bare monoclinic HfO2(-111), surface O atom (bonded to 2 Hf, and to C of the adsorbate; level with the adsorbate-free surface's top heavy atom) beside intact adsorbed CF3COOH, coverage 0.76 per nm² by r2SCAN+rVV10 (remark: at best metastable, as a reacted form is lower; a bond of the surface opens) => minimum O–Hf bond length 2.15 angstrom, longest O-Hf bond distance 2.19 angstrom, O–C bond length to the adsorbate 1.40 angstrom